rev-vdW-DF2 gives solid C13H36Si4 (SMILES C[Si](C)(C)C([Si](C)(C)C)([Si](C)(C)C)[Si](C)(C)C) (molecular crystal structure, sp. gr. P213, primitive cell containing 4 f.u.) a mean Si-C bond length of 1.899 Å, a shortest intermolecular H-H contact of 2.34 Å, a shortest intermolecular C-H contact of 2.92 Å and a shortest intermolecular C-C contact of 3.92 Å.